[r2SCAN] rhombohedral titanium aluminum carbide (Ti2AlC) (R3m): density of states within about 0.4 eV of the Fermi level = 0.392 states/eV per atom, highest zone-centre vibration of the computed cell = 682.5 cm⁻¹
[SCAN] tetragonal B3CPt8 (P4/mmm): density of states within about 0.4 eV of the Fermi level = 0.293 states/eV per atom
[PBEsol] cubic gold lead bismuth antimonide (Au4Pb4Bi3Sb) (P-43m) (remark: doubtful): density of states within about 0.4 eV of the Fermi level = 0.358 states/eV per atom
[GAM] orthorhombic cobalt aluminum tin silicide (Co2Al2SnSi) (Imma): density of states within about 0.4 eV of the Fermi level = 0.458 states/eV per atom, spin polarisation near the Fermi level = 4.92 %, largest spin moment on one atom = 0.524 μB
[OFR2] Y3SnAs4 (Pm-3m): density of states within about 0.4 eV of the Fermi level = 0.245 states/eV per atom
[r2SCAN] Ba4Mg3ZnGe4 (I-42m): density of states within about 0.4 eV of the Fermi level = 0.124 states/eV per atom, highest zone-centre vibration of the computed cell = 262.7 cm⁻¹, energy of mixing from BaMgGe and BaZnGe in the P4/nmm structure = 7.597 meV/atom
[SCAN] orthorhombic iridium germanide (IrGe2) (Pnnm): density of states within about 0.4 eV of the Fermi level = 0.389 states/eV per atom
[r²SCAN+SOC] monoclinic CNRuW3 (C2): density of states within about 0.4 eV of the Fermi level = 0.472 states/eV per atom
[OFR2] cubic intermetallic Nb6InBi (Pm-3): density of states within about 0.4 eV of the Fermi level = 1.117 states/eV per atom
[r2SCAN] CoMo3 (C2/m): density of states within about 0.4 eV of the Fermi level = 0.761 states/eV per atom, spin polarisation near the Fermi level = 5.08 %, highest zone-centre vibration of the computed cell = 261.6 cm⁻¹, largest spin moment on one atom = 1.853 μB
[r²SCAN+D3(BJ)] Hf4VS6Se4 (P3m1): density of states within about 0.4 eV of the Fermi level = 0.184 states/eV per atom, spin polarisation near the Fermi level = 66.65 %, largest spin moment on one atom = 1.397 μB
[rVV10] Ta2WSnTe8 (P3m1): density of states within about 0.4 eV of the Fermi level = 0.591 states/eV per atom
[r2SCAN] Sc4BiSb3Te4 (I4mm), on the lattice of Sc4BiSb3Se4: density of states within about 0.4 eV of the Fermi level = 0.392 states/eV per atom
[HISS] cubic platinum silicide (PtSi2) (Fm-3m): density of states within about 0.4 eV of the Fermi level = 0.195 states/eV per atom, highest zone-centre vibration of the computed cell = 435.6 cm⁻¹
[r²SCAN+SOC] hexagonal tantalum molybdenum nitride (Ta2MoN3) (P-62c): density of states within about 0.4 eV of the Fermi level = 0.361 states/eV per atom
[SCAN+rVV10] orthorhombic intermetallic Pt6ZnGa (Cmmm): density of states within about 0.4 eV of the Fermi level = 0.895 states/eV per atom